{"compound": "Nb3ON2", "space_group": "P4/mmm", "method": "RPA@r2SCAN", "remark": "doubtful: the cell and its end members may not have kept one structure", "enthalpy of mixing ΔH_mix from the Pm-3m end members NbO and NbN [meV atom⁻¹]": -89.57}